DFT results

A15 Nb3Ge by PBE → unit cell dimension a 5.163 Å, mass per unit volume 8.478 g/cc, average nearest-neighbor distance 2.658 Å; vs experiment: a = 5.174 Å (A15), density 8.47 g/cm³ (β-W type, X-ray density)
cubic Ag2O [Pn-3m] by LDA (remark: doubtful: the gap is so narrow that the bands may be crossed or inverted) → computed minimum direct band gap 0.024 eV; vs experiment: band gap 1.2 eV (approximate value)